First-principles data

Crystal & Symmetry & System & Method & Remark & Substitutional energy [eV] \\
\hline
RuPtAl2 & P4/mmm & Ni substituting for Pt, 1 in 8 & r²SCAN & - & 0.92 \\
ordered Cd0.75Hg0.25Te & Amm2 & In-on-Hg substitution, 1 of 4 replaced & LDA & doubtful: it includes the strain energy of another functional's geometry & 0.08 \\